First-principles data

We ran r²SCAN on cubic Fe5Nb4Sb4 (P-43m) and found that its magnetic moment per atom is 0.16 μB per atom.

When cubic NbTi2Zr (Fm-3m) is calculated with r²SCAN, the density is 6.04 g/cm3, the ΔE vs. competing phases is 82 meV per atom, the crystal binding energy relative to isolated atoms is 5.29 eV/atom and the electronic density of states at the Fermi level N(EF) is 1.15 per eV per atom.

When trigonal AlN3Ti2 (P3m1) is calculated with r²SCAN, the volume per atom is 9.8 Å^3/atom.

We ran r²SCAN on Mn4BiAs2 (P63/mmc) and found that its r²SCAN-calculated μ_0M_s is 0.00 T.

We ran diffusion Monte Carlo on cohesion (with LDA's fixed nodes) on rhombohedral AuGeP (R3m) and found that its diffusion Monte Carlo cohesive energy is 3.48 eV/atom.

When orthorhombic NiSe5Y2Zn (Cmc21) is calculated with r2SCAN+rVV10, the formation energy is -1.39 eV/atom.

We ran r²SCAN on a (011) slab of orthorhombic CoGeMn6 (Amm2) and found that its γ_surf is 1.54 J m-2.

When monoclinic Cu2IrO4 (P2/m) is calculated with r2SCAN+rVV10, the maximum local magnetic moment is 0.57 μ_B, the volume magnetization μ0M is 0.00 T, the absolute value of the spin polarization at EF is 0.00 % and the min(E_non-FM) − EFM is -54 meV per magnetic atom.

When cubic Be3P4Zn3 (P-43m) is calculated with r²SCAN, the magnetic moment per atom is 0.00 μB per atom.

We ran r²SCAN on Ba2ZnZrS5 (P-1) and found that its magnetic moment per atom is 0.00 μB per atom.

We ran r²SCAN on a (111) slab of cubic Pd3Se4 (Fd-3m) and found that its γ_surf is 0.51 J m-2.

We ran r²SCAN on orthorhombic Ag3B3Hf2 (Cmcm) and found that its formation energy is -0.58 eV/atom.

We ran r²SCAN on Nb5Si2 (C2/c) and found that its magnetic moment per atom is 0.00 μB per atom.

We ran r2SCAN+rVV10 on orthorhombic O2Rb2SSn (Cmcm) and found that its volume per atom is 22.0 Å^3/atom.

We ran r²SCAN on tetragonal IrMo (I41/amd) (no spin) and found that its density is 16.14 g/cm3, its crystal binding energy relative to isolated atoms is 6.56 eV/atom and its electronic density of states at the Fermi level N(EF) is 0.853 per eV per atom.

When CoAl2Si (Pna21) is calculated with r²SCAN, the density is 4.38 g/cm3, the ΔE vs. competing phases is 60 meV per atom, the crystal binding energy relative to isolated atoms is 4.44 eV/atom and the electronic density of states at the Fermi level N(EF) is 0.32 per eV per atom.

When GaAl2MoTe6 (C2) is calculated with r2SCAN+rVV10, the volume per atom is 30.7 Å^3/atom.

When monoclinic Al2S6TaZn (P21/c) is calculated with r2SCAN+rVV10, the formation energy is -1.16 eV/atom.

We ran r2SCAN+U+rVV10 on monoclinic Mn3O9Si2 (Cm) (remark: the magnetic order is undecided) and found that its magnetic moment per atom is 0.21 μB per atom.

We ran r²SCAN on orthorhombic Ca2O6PdZr (Pmma) and found that its volume per atom is 11.9 Å^3/atom.

We ran r²SCAN on rhombohedral GaSn5Sr (R3m) and found that its volume per atom is 32.3 Å^3/atom.

We ran r²SCAN on monoclinic Lu2O5Ru (C2/c) and found that its magnetic moment per atom is 0.00 μB per atom.

We ran r2SCAN+rVV10 on BC2N (P-6m2) and found that its bulk modulus B0 is 158 GPa. Experimentally, BC2N (cubic) has a bulk modulus of 282 GPa (298 K, extrapolated to zero pressure, X-ray diffraction compression).

When Cr2CN (C2/m) is calculated with r²SCAN, the maximum local magnetic moment is 2.07 μ_B, the volume magnetization μ0M is 0.00 T, the absolute value of the spin polarization at EF is 0.00 % and the min(E_non-FM) − EFM is -76 meV per magnetic atom.

We ran HSE06 on Be3(BO3)(CO3)(OH) (P21) and found that its formation energy is -2.25 eV/atom.

We ran LAK on cubic Na2PRb (Fm-3m) and found that its volume per atom is 24.1 Å^3/atom.

When hexagonal Fe3Lu2Ru (P63/mmc) is calculated with r²SCAN, the density is 10.60 g/cm3, the ΔE vs. competing phases is 44 meV per atom, the crystal binding energy relative to isolated atoms is 5.01 eV/atom and the electronic density of states at the Fermi level N(EF) is 0.71 per eV per atom.

When SrMgH4 (Cmc21) is calculated with r²SCAN, the bulk modulus B0 is 41 GPa.

We ran r²SCAN on hexagonal N6Nb2NiTa3 (P-6m2) (remark: the magnetic order is undecided) and found that its magnetic moment per atom is 0.00 μB per atom.

When Ag2PdAl (P4/nmm) is calculated with r²SCAN, the magnetic moment per atom is 0.00 μB per atom.

When the (10-11) surface of Zr2Mn3Ge (P63/mmc) is calculated with r²SCAN, the γ_surf is 1.90 J m-2.

When orthorhombic Co2La3Sn6Tl (Cmmm) is calculated with r²SCAN, the spin-spiral energy gain over the lowest collinear state is 0.0 meV per magnetic atom, the angular deviation δθ from collinearity for the nearest twisted spin pair in the magnetic spiral is 0.00 degrees and the spin-spiral rotation angle per unit length is 0 ° per nm.